Simulation summary

r2SCAN shifted to the HSE06 gap gives Cu4GeS4 (space group P21/c) a refractive index n (λ → ∞) of 2.92, a high-frequency dielectric constant ε∞ of 8.52, a refractive index at a wavelength of 589 nm of 3.24, a birefringence in the long-wavelength limit of 0.044, a birefringence at 589 nm of 0.137 and an optical absorption edge at 1 μm⁻¹ (direct transitions only) of 1.45 eV.

r2SCAN shifted to the HSE06 gap predicts that Rb2GeO2S (space group P-1) has a refractive index n (λ → ∞) of 1.74, a high-frequency dielectric constant ε∞ of 3.03, a refractive index at a wavelength of 589 nm of 1.78, a birefringence in the long-wavelength limit of 0.144, a birefringence at 589 nm of 0.161 and an Abbe number Vd of 31.